DFT results

At the r2SCAN level, an Al substitutional on Ga (AlGa) in zinc-blende gallium arsenide (charge-neutral) shows an Al–As interatomic distance (4 closest As neighbours) of 2.45 Å and a k$_{stretch}$(Al–As) for the 4 nearest As atoms of 6.1 eV/Å². According to r2SCAN, an Al substitutional on B (AlB) in cubic boron arsenide (charge-neutral) has an Al–As interatomic distance (4 closest As neighbours) of 2.30 Å and a k$_{stretch}$(Al–As) for the 4 nearest As atoms of 12.1 eV/Å².